Calculated properties

Formula; Space group; Case; Method; Result
Na₂Mg₅Sn₃; I4/mmm; biaxially strained by +2.25% in the (001) plane; PBEsol; "electronic DOS in a window of about ±0.2 eV centered on the Fermi energy 0.310 states/eV per atom; strain energy 1.824 meV atom⁻¹; average in-plane stress (tensile positive) 0.482 GPa"
body-centered cubic zirconium; -; at a pressure of 1 GPa; PBEsol; "electronic DOS in a window of about ±0.2 eV centered on the Fermi energy 1.800 states/eV per atom; average Fermi velocity 4.034 10⁵ m/s"